Simulation summary

| crystal | case | functional | remark | reaction energy of ligand uptake [eV] |
|---|---|---|---|---|
| glassy AlF3 | reaction Al* + F* + SiH4(g) → AlH* + SiH3F(g) at a top Al atom (originally bonded to 5 F), 1.39 nm² cell | HSE06-D3(BJ)//r²SCAN+rVV10 | not checked against measurements; one site of one small amorphous model | 0.61 |
| fluorinated m-ZrO2(-111), F areal density 18.0 × 10¹⁴ cm⁻² | reaction Zr* + F* + Ga(NMe2)3(g) → Zr(NMe2)* + GaF(NMe2)2(g) at a top Zr atom (originally bonded to already come out onto the surface, 6.4 Å from its site, and has 6 F), in a rebuilt form of the surface, 1.33 nm² cell | RPBE//r²SCAN+rVV10 | not checked against measurements; includes a rearrangement of the surface; the surface has many rebuilt forms, and lower ones may exist; the surface is metastable, as it has a lower form | 0.81 |
| NiCl2(10-14) | reaction Ni(Me2amd)* + Cl* + H(Me2amd)(g) → Ni(Me2amd)2* + HCl(g) (Me2amd = N,N'-dimethylacetamidinate) at a top Ni atom (originally bonded to 5 Cl), 1.44 nm² cell | RPBE//r²SCAN+rVV10 | not checked against measurements; its electronic state is in doubt | 1.20 |
| MgF2(110) | reaction Mg* + F* + Sn(acac)2(g) → Mg(acac)* + SnF(acac)(g) at a top Mg atom (originally bonded to 5 F), 1.58 nm² cell | ωB97M-V//r²SCAN+rVV10 | not checked against measurements | -0.60 |
| glassy ZrF4 | reaction Zr* + F* + CH4(g) → Zr(CH3)* + HF(g) at a top Zr atom (originally bonded to 6 F), 1.39 nm² cell | rev-vdW-DF2//r²SCAN+rVV10 | not checked against measurements; one site of one small amorphous model | 2.44 |
| chlorinated m-HfO2(-111) with 9.2 Cl/nm² | reaction HfBr* + Cl* + HBr(g) → HfBr2* + HCl(g) at a top Hf atom (originally bonded to 4 O and 3 Cl), 1.31 nm² cell | RPBE//r²SCAN+rVV10 | not checked against measurements; includes the strain of a crowded layer; may include a rearrangement of the surface | 0.08 |
| clean (010) facet of β-Ga2O3 | reaction Ga(Me2amd)* + H(Me2amd)(g) → Ga(Me2amd)2* + H* (on O) (Me2amd = N,N'-dimethylacetamidinate) at a top Ga atom (originally bonded to 3 O), 1.37 nm² cell | HSE06-D3(BJ)//r²SCAN+rVV10 | not checked against measurements; a state may be metastable; the surface is metastable, as it has a lower form | -2.53 |
| glassy HfOF2 | reaction Hf(CH3)3* + F* + CH4(g) → Hf(CH3)4* + HF(g) at a top Hf atom (originally bonded to 6 F), 1.39 nm² cell | RPBE//r²SCAN+rVV10 | not checked against measurements; one site of one small amorphous model | 3.00 |